| Compound | Space group | Functional | Atomic volume [Å³/atom] |
|---|---|---|---|
| orthorhombic La3Ag4Si4 | Immm, no. 71 | DFT-r2SCAN | 21.5 |
| Rh3CuGa2 | P-3m1 | DFT-r2SCAN | 13.2 |
| La4Zn2InAl | R-3m | DFT-r2SCAN | 28.2 |
| Nb4MoSb4 | I4/m | DFT-r2SCAN | 21.2 |
| BaCu2 | I41/amd | DFT-r2SCAN | 24.4 |
| monoclinic KLi3Cu4F12 | C2/m, no. 12 | r2SCAN+U | 11.0 |
| rhombohedral TlMn3I8 | R-3m, no. 166 | r2SCAN+U+rVV10 | 36.0 |
| cubic Ca4Al6O12Te | I-43m, no. 217 | DFT-r2SCAN | 16.7 |
| orthorhombic CaNi5Sb3 | Cmcm, no. 63 | DFT-r2SCAN | 17.3 |
| monoclinic In3Ga2Sn4 | C2/c, no. 15 | DFT-r2SCAN | 26.5 |
| hexagonal Sr5Mg19Ge12 | P-62m, no. 189 | DFT-r2SCAN | 22.5 |
| CeTiAsO2 | Cmcm | DFT-r2SCAN | 15.2 |
| monoclinic Mg3Pd6Cu | P21/m, no. 11 | DFT-r2SCAN | 15.0 |
| cubic Ba2NiCuZn6 | Fm-3m, no. 225 | DFT-r2SCAN | 21.5 |
| Ca6In2N | Fm-3m | DFT-r2SCAN | 28.1 |
| triclinic Sr6Ca2La | P-1, no. 2 | DFT-r2SCAN | 50.9 |